DFT results

- Ba-Zn-Ga compound BaZnGa3 in #107: r2SCAN K_0 53 GPa